crystal & space group & functional & remark & energy of mixing from NaAgCo2O4 and NaCuCo2O4 in the C2/m structure [meV/atom] \\
\hline
Na2CuAgCo4O8 & P-1 & PW91 & doubtful: it includes the strain energy of another functional's geometry & 9.366 \\